Simulation summary

r²SCAN+SOC gives Al₃B₂P₃Sb₂ (No. 160) (on the lattice of Al3B2P3As2) a DOS within ~0.2 eV of EF of 0.133 states/eV per atom.